DFT results

When Hg(Al) (site 5 of 5) in trigonal Al5GaN3As3 (P3m1, No. 156) (20% Hg doping) is calculated with LDA, the density of states within about 0.4 eV of the Fermi level is 0.169 states/eV per atom.
We ran r²SCAN on trigonal Al2W3TiC2 (P3m1, No. 156) and found that its density of states within about 0.4 eV of the Fermi level is 0.426 states/eV per atom.
When neutral V(Hf) in rhombohedral TaHfC2 (R-3m, No. 166) (simulation box of 28 atoms) is calculated with PBE, the density of states within about 0.4 eV of the Fermi level is 0.206 states/eV per atom.
We ran revPBE on hexagonal Mo3TaN4 (P-6m2, No. 187) and found that its density of states within about 0.4 eV of the Fermi level is 0.353 states/eV per atom.
We ran PBE+D3(BJ) on trigonal Ga4N2PAs (P3m1, No. 156) and found that its density of states within about 0.4 eV of the Fermi level is 0.076 states/eV per atom.
We ran PBEsol on gamma-titanium monoaluminide (P4/mmm, No. 123) and found that its density of states within about 0.4 eV of the Fermi level is 0.878 states/eV per atom.
We ran PBEsol on a neutral Si vacancy in Ti5Si3 (P63/mcm) (32-atom cell) and found that its density of states within about 0.4 eV of the Fermi level is 0.823 states/eV per atom.
We ran PBEsol on Ag(Cu) in B2 PdCu (Pm-3m, No. 221) (substitution level 1/16) (remark: doubtful) and found that its density of states within about 0.4 eV of the Fermi level is 0.649 states/eV per atom.
When In(Pd) in tetragonal Pd2SrAs2 (P4/mmm, No. 123) (25% In doping) is calculated with PBE, the density of states within about 0.4 eV of the Fermi level is 0.379 states/eV per atom.
We ran PBE on Ge(Ga) (4-fold site) in cubic Ga7Pt3 (Im-3m, No. 229) (substitution level 1/28) and found that its density of states within about 0.4 eV of the Fermi level is 0.225 states/eV per atom.
When neutral V(N) (site 2 of 2) in trigonal Nb4CN3 (P-3m1, No. 164) (simulation box of 32 atoms) is calculated with PBEsol, the density of states within about 0.4 eV of the Fermi level is 0.330 states/eV per atom.
We ran r²SCAN on Cd(Al) (site 3 of 4) in orthorhombic Al5W3 (Pmmm, No. 47) (5% Cd doping) and found that its density of states within about 0.4 eV of the Fermi level is 0.518 states/eV per atom.
When Zr2Ga (I4/mcm) is calculated with LDA, the density of states within about 0.4 eV of the Fermi level is 0.964 states/eV per atom.
We ran r²SCAN on orthorhombic Al6NbTi (Cmmm, No. 65) and found that its density of states within about 0.4 eV of the Fermi level is 0.304 states/eV per atom.
When Si substituting for Ir in IrTe2 (P-3m1) (1 in 9) is calculated with PBE+D3(BJ), the density of states within about 0.4 eV of the Fermi level is 0.475 states/eV per atom.
When C substituting for B in Nb3B2 (P4/mbm) (1 in 12) is calculated with r²SCAN, the density of states within about 0.4 eV of the Fermi level is 0.281 states/eV per atom.
When Mo substituting for Hf in HfTi3 (P4/mmm) (1 in 8) is calculated with r²SCAN, the density of states within about 0.4 eV of the Fermi level is 1.526 states/eV per atom.
We ran rVV10 on orthorhombic palladium disulfide and found that its density of states within about 0.4 eV of the Fermi level is 0.172 states/eV per atom.
We ran r²SCAN on C substituting for N (next to 2 Hf, 2 Ti and 2 Zr) in HfZr2TiN4 (Cmmm) (12.5% C) and found that its density of states within about 0.4 eV of the Fermi level is 0.348 states/eV per atom.
When S(P) in hexagonal CuBaP (P63/mmc, No. 194) (substitution level 1/8) is calculated with r²SCAN (remark: doubtful), the density of states within about 0.4 eV of the Fermi level is 0.211 states/eV per atom.
We ran revPBE on rhombohedral PtCoSi4 (R-3m, No. 166) and found that its density of states within about 0.4 eV of the Fermi level is 0.201 states/eV per atom.
When Ge(Sb) in rhombohedral AlGaPSb (R3m, No. 160) (25% Ge doping) is calculated with r²SCAN, the density of states within about 0.4 eV of the Fermi level is 0.138 states/eV per atom.
When B substituting for C (site 3 of 3) in Hf4TiC5 (R-3m) (20% B) is calculated with LDA, the density of states within about 0.4 eV of the Fermi level is 0.191 states/eV per atom.
When neutral V(Sr) in rhombohedral ZrSrAs2 (R-3m, No. 166) (simulation box of 28 atoms) is calculated with PBE+rVV10L, the density of states within about 0.4 eV of the Fermi level is 0.283 states/eV per atom.
We ran PBEsol on NiPd3 (Pm-3m) and found that its density of states within about 0.4 eV of the Fermi level is 1.542 states/eV per atom, its spin polarisation near the Fermi level is -39.19 %, its shear modulus (Hill average) is 68.92 GPa, its Young's modulus (Hill average) is 185.9 GPa, its highest zone-centre vibration of the computed cell is 240.8 cm⁻¹ and its largest spin moment on one atom is 0.765 μB.
We ran PBEsol on neutral V(Ru) in tetragonal Ru2Th (I41/amd, No. 141) (biaxial ε∥ = +1% on (001), 24 atoms/cell) and found that its density of states within about 0.4 eV of the Fermi level is 1.120 states/eV per atom.
We ran LDA on a two-dimensional (2D) nanosheet of SnGeTe3Se and found that its density of states within about 0.4 eV of the Fermi level is 0.536 states/eV per atom.
We ran PBE+rVV10L on trigonal AlZrHf3ScN2 (P3m1, No. 156) and found that its density of states within about 0.4 eV of the Fermi level is 0.647 states/eV per atom.
We ran r²SCAN on trigonal cobalt monoaluminide (CoAl) (P-3m1, No. 164) and found that its density of states within about 0.4 eV of the Fermi level is 0.623 states/eV per atom, its spin polarisation near the Fermi level is -51.85 % and its largest spin moment on one atom is 2.084 μB.
We ran rev-vdW-DF2 on monoclinic Sn2Ti2S5Se3 (Pm, No. 6) and found that its density of states within about 0.4 eV of the Fermi level is 0.303 states/eV per atom.
When MgB2Si2 (P21/c) is calculated with r²SCAN, the density of states within about 0.4 eV of the Fermi level is 0.224 states/eV per atom.
We ran WC on Zn(Co) in L11 PtCo (25% Zn doping) and found that its density of states within about 0.4 eV of the Fermi level is 1.126 states/eV per atom, its spin polarisation near the Fermi level is -55.09 %, its net spin moment of the cell is 5.724 μB and its largest spin moment on one atom is 1.764 μB.